Calculated properties

r2SCAN run on Sn3NiPr (Cmmm) finished: shear modulus = 47 GPa, Young's modulus = 118 GPa
r2SCAN run on Zn3Au2Cu9Pd2Sb2 (P-3m1) finished: net magnetic moment = 0.00 μB/atom
r2SCAN run on Ti5RbO8 (C2/m), (20-1)-oriented surface finished: adsorption energy of whole H2 in r2SCAN = -0.20 eV
PBEsol run on MgB2C2 (P2221) finished: net magnetic moment = 0.00 μB/atom